DFT results

intermetallic PtIn$_5$ [#11], (100) face, d$_{slab}$ = 4.2 Å; PET-OMat-S (machine-learned potential); E$_{surf}$ 0.5 J m-2
niobium tungsten aluminum carbide (Nb$_2$WAlC$_2$) [#156], $\mathrm{Mo_{W}}$ (3-fold site), 1 out of 8; r2SCAN+rVV10 (remark: doubtful: the cells may differ in a second way, such as a distortion that only some of them made, so their differences needn't come from the stated change); ΔE$_{sub}$ -0.5 eV
KAsSe2 [Cc], I substituting for Se (site 2 of 4), 1 in 16; PBEsol+D3(BJ) (remark: doubtful: it includes the strain energy of another functional's geometry); ΔE$_{sub}$ -0.1 eV
Ir3PtAl4 [Pmmm]; r2SCAN+SOC; theoretical bandgap energy 0.0 eV
In5GaP4Sb2 [Cm], neutral Sb interstitial, 36-atom cell; HSE06; theoretical energy separation between the highest filled and lowest empty states 0.000 eV
cobalt silicide (Co$_3$Si$_2$) [#164]; WC; electronic DOS in a window of about ±0.4 eV centered on the Fermi energy 0.528 states/eV per atom
PbHfO3 [C2/m], (110) surface, 3.7 Å film; r2SCAN+rVV10 (remark: doubtful: it includes the strain energy of another functional's geometry); E$_{surf}$ 0.7 J m-2
magnesium cadmium telluride (MgCdTe$_2$) [#123]; LDA; average volume per atom 26 Å^3/atom
BaCaTiSe4 [P21/m]; PET-OMat-S+D3(BJ) (machine-learned potential); average volume per atom 28 Å^3/atom
indium gallium aluminum nitride (InGa$_6$AlN$_8$) [#115], neutral $\mathrm{In_{Ga}}$ (site 1 of 2), 32 atoms/cell; HSE06; theoretical width of the largest electronic gap close to E$_F$ 2.651 eV; theoretical energy separation between the highest filled and lowest empty states 2.651 eV
TlHClBr [#8]; HSE06 (remark: doubtful); hole effective mass m$_h$* harmonically averaged over directions 2.619 m₀
PdSnSe4 [C2/m], Te substituting for Se (next to 2 Pd and 1 Sn), 1 in 24; CAM-B3LYP; theoretical width of the largest electronic gap close to E$_F$ 2.342 eV; theoretical energy separation between the highest filled and lowest empty states 2.342 eV
magnesium cadmium zinc sulfide (MgCdZnS$_3$) [#44], (100) face, d$_{slab}$ = 7.9 Å; PBEsol; E$_{vac}$ − E$_{VBM}$ 6.1 eV
intermetallic Pd$_2$InGa [#194], $\mathrm{Sn_{In}}$, 1 out of 8; r2SCAN+D3(BJ)-ATM; electronic DOS in a window of about ±0.4 eV centered on the Fermi energy 0.268 states/eV per atom
intermetallic Pd$_6$AgAlGa [#42]; PBEsol; E$_{form}$ -0.5 eV per atom
intermetallic CuSn$_2$ [#225], (111) face, d$_{slab}$ = 11.1 Å; BEEF-vdW (remark: doubtful); electronic DOS in a window of about ±0.2 eV centered on the Fermi energy 0.524 states/eV per atom
Hf3RhCu2Al3 [P31m], Zn substituting for Al, 1 in 9; HSE06; ΔE$_{sub}$ 0.9 eV
intermetallic Ti$_3$W [#63], (001) face, d$_{slab}$ = 4.4 Å; HSE06 (remark: doubtful: it includes the strain energy of another functional's geometry); E$_{surf}$ 2.1 J m-2
intermetallic Sr$_2$Cu [#139], (110) face, d$_{slab}$ = 8.0 Å; LDA; E$_{vac}$ − E$_F$ 2.8 eV
TlSe-type InGaTe$_2$, $\mathrm{Re_{Ga}}$, 1 out of 8; PBEsol; ΔE$_{sub}$ 3.4 eV
samarium rhodium germanide (SmRh$_2$Ge$_2$) [#139]; PBEsol; magnetization M 1.2 μB per atom
intermetallic ZrMnZn$_4$ [#216]; PET-OMat-S (machine-learned potential); aggregate compressional wave velocity V$_P$ 4.426 km/s; transverse acoustic velocity v$_T$ in polycrystalline form 2.536 km/s; θ$_D$ from elastic constants 338.0 K
tin zirconium selenide (Sn$_2$Zr$_3$Se$_8$) [#12]; r2SCAN; average volume per atom 28 Å^3/atom
Ti$_2$CSb [#194], (10$\bar{1}$0) face, d$_{slab}$ = 13.9 Å; r2SCAN; electronic DOS in a window of about ±0.2 eV centered on the Fermi energy 0.763 states/eV per atom